According to transition-state theory on HSE06-D3(BJ)//r2SCAN+rVV10 with a ωB97M-V cluster correction, the etch step (*Si)3Si• + COF2(g) → (*Si)3SiF + COF(g) (the dangling bond taking F from COF2) on Si(111) capped by a monolayer of F, one on each topmost Si (surface area of 1.15 nm² per cell) (remark: r2SCAN+rVV10 missed its lab check on barriers; semilocal DFT tends to lower or remove radicals' barriers) has a log10 r (r in s⁻¹ per free site) from the gas phase at 1 Torr, 25 °C of -19.4, a log10 r (r in s⁻¹ per free site) from the gas phase at 1 Torr, 250 °C of -9.7, a log10 r (r in s⁻¹ per free site) from the gas phase at 1 Torr, 600 °C of -4.3, a base-10 logarithm of the forward rate constant in s⁻¹ at 25 °C, with the adsorbed state as the initial state of -12.4 and a base-10 logarithm of the forward rate constant in s⁻¹ at 250 °C, with the adsorbed state as the initial state of -1.4.
According to transition-state theory on RPBE//r2SCAN+rVV10, the etch step (*Ge)2(*GeH)SiH + H2O(g) → (*Ge)2SiH(OH) + *GeH2 (H2O breaking the Si-Ge dimer bond) on Si0.5Ge0.5(100) 2×1 with a single H bonded to each dimer atom (initial first coordination shell of one Si: H at 1.49 Å and Ge at 2.38, 2.39, 2.44 Å, in-plane cell area 1.22 nm²) (remark: r2SCAN+rVV10 missed its lab check on barriers; one random arrangement of the alloy) has a log10 r (r in s⁻¹ per free site) from the gas phase at 1 Torr, 25 °C of -20.2, a log10 r (r in s⁻¹ per free site) from the gas phase at 1 Torr, 250 °C of -10.4 and a log10 r (r in s⁻¹ per free site) from the gas phase at 1 Torr, 600 °C of -5.0.
According to transition-state theory on HSE06-D3(BJ)//r2SCAN+rVV10, the etch step (*O)2SiF2 + CHF3(g) → (*O)SiF3 + *OCHF2 (CHF3 breaking the Si-O back bond; once the site has reacted with 1 HF) on a-SiO2 with 4.1 surface OH sites per nm² (site: Si, initial bonds: F 1.57 Å, F 1.58 Å, O 1.60 Å, O 1.61 Å, bond broken: 1.61 Å, cell area: 1.45 nm²) (remark: r2SCAN+rVV10 missed its lab check on barriers; one patch of a glass that a learned potential made; one site of one small amorphous model; the saddle may be that of another motion; the surface is metastable, as it has a lower form) has a log₁₀ of the barrier-crossing rate (s⁻¹ per free site) from the gas phase at 25 °C and 1 Torr of -37.4, a log₁₀ of the barrier-crossing rate (s⁻¹ per free site) from the gas phase at 250 °C and 1 Torr of -20.8, a log₁₀ of the barrier-crossing rate (s⁻¹ per free site) from the gas phase at 600 °C and 1 Torr of -11.7, a log10 of the forward rate constant (s⁻¹) at 25 °C, starting from the adsorbed reactant of -31.8, a log10 of the forward rate constant (s⁻¹) at 250 °C, starting from the adsorbed reactant of -13.2 and a log10 of the forward rate constant (s⁻¹) at 600 °C, starting from the adsorbed reactant of -3.3.
According to transition-state theory on r2SCAN+rVV10, the etch step (*Ge)GeF3 + HF(g) → *GeH + GeF4(g) (HF breaking the last Ge-Ge back bond; once the site has reacted with 2 HF) on Ge(100)(2×1) with two H atoms per dimer (one on each Ge) (simulation cell of 1.28 nm²) (remark: this method missed its lab check on barriers; a lower path may exist) has a log₁₀ of the barrier-crossing rate (s⁻¹ per free site) from the gas phase at 25 °C and 1 Torr of -22.5, a log₁₀ of the barrier-crossing rate (s⁻¹ per free site) from the gas phase at 250 °C and 1 Torr of -11.7, a log₁₀ of the barrier-crossing rate (s⁻¹ per free site) from the gas phase at 600 °C and 1 Torr of -5.8, a log10 of the forward rate constant (s⁻¹) at 25 °C, starting from the adsorbed reactant of -19.4, a log10 of the forward rate constant (s⁻¹) at 250 °C, starting from the adsorbed reactant of -5.8 and a log10 of the forward rate constant (s⁻¹) at 600 °C, starting from the adsorbed reactant of 1.4.